DFT results

formula & symmetry & theory & volume per atom [Å3/atom] \\
\hline
In4GaAs4Sb & I-4m2 & r2SCAN+D3(BJ)-ATM & 28 \\